single Cu adatom at an In-substituted B-type step of Cu(111), with every second edge atom replaced by In / transition-state theory on r2SCAN+rVV10 (remark: this method missed its lab check on barriers; the adatom is metastable, as it's lower once it enters or rearranges the surface; the added element's arrangement is assumed) / hopping rate per path for step descent at 25 °C: 2500 s⁻¹ / hopping rate per path for step descent at 100 °C: 190000 s⁻¹ / hopping rate per path for step descent at 250 °C: 2.7e+07 s⁻¹ / hopping rate per path for step descent at 400 °C: 4.2e+08 s⁻¹
single Mo adatom at a close-packed step on Mo(110) with Al in every other edge site / transition-state theory on PBEsol with r2SCAN+rVV10's prefactor (remark: the same calculation in r2SCAN+rVV10 missed its lab check on barriers; the adatom is metastable, as it's lower once it enters or rearranges the surface; the added element's arrangement is assumed) / hopping rate per path for step descent at 25 °C: 3.2e-26 s⁻¹ / hopping rate per path for step descent at 100 °C: 1.6e-18 s⁻¹ / hopping rate per path for step descent at 250 °C: 9.9e-10 s⁻¹ / hopping rate per path for step descent at 400 °C: 7.4e-05 s⁻¹
a single Ru adatom at a B step (with a triangular microfacet), with Mn in every third site of its edge, of Ru(0001) / transition-state theory on PBEsol (remark: the same calculation in r2SCAN+rVV10 missed its lab check on barriers; functionals disagree on its spin; the added element's arrangement is assumed) / hopping rate per path for step descent at 25 °C: 0.045 s⁻¹ / hopping rate per path for step descent at 100 °C: 25 s⁻¹ / hopping rate per path for step descent at 250 °C: 34000 s⁻¹ / hopping rate per path for step descent at 400 °C: 1.9e+06 s⁻¹
a single Mo adatom at a close-packed step of Ir(100) / transition-state theory on RPBE with r2SCAN+rVV10's prefactor (remark: the same calculation in r2SCAN+rVV10 missed its lab check on barriers) / hopping rate per path for step descent at 25 °C: 4.7e-16 s⁻¹ / hopping rate per path for step descent at 100 °C: 2e-10 s⁻¹ / hopping rate per path for step descent at 250 °C: 0.00049 s⁻¹ / hopping rate per path for step descent at 400 °C: 1.7 s⁻¹